Calculated properties

PET-OMAD-S+D3(BJ) (machine-learned potential) gives HfSnS$_2$Se$_2$ (#6) (under biaxial strain of +0.8% in the (100) plane) an E$_{strained}$ − E$_{unstrained}$ of 1.209 meV/atom and an average in-plane normal stress (+ tensile, − compressive) of 1.063 GPa.
PET-MAD-S 1.6 (machine-learned potential) gives HfZr2TiN4 (Cmme) a formation energy of -1.94 eV/atom.
CHGNet 0.3.0+D3(BJ) (machine-learned potential) predicts that ordered Sc$_{0.5}$Al$_{0.5}$N (#166) has a V/N of 9.6 Å^3/atom.
DFT-PBE gives Au (+4.5% (001) biaxial strain, out-of-plane dimension fixed) a computed E$_g$ of 0.00 eV. Experiment gives unstrained Au (Fm-3m) a band gap of 0 eV (a metal, no gap).
DFT-PBE gives Ni2Cu3 (C2/m) (remark: doubtful) a density of states within about 0.2 eV of the Fermi energy of 0.758 states/eV per atom.
DFT-r2SCAN predicts that Y$_2$CdP$_2$Br$_2$ (#160) (+1.5% (0001) biaxial strain, out-of-plane dimension fixed) has a computed E$_g$ of 0.78 eV.
DFT-HSE06 predicts that ordered GaP$_{0.5}$As$_{0.25}$Sb$_{0.25}$ (#160) has a computed E$_g$ of 0.42 eV.
DFT-r2SCAN predicts that ordered Ba$_{0.5}$Ca$_{0.5}$TiO$_3$ (#99) has a computed E$_g$ of 2.46 eV.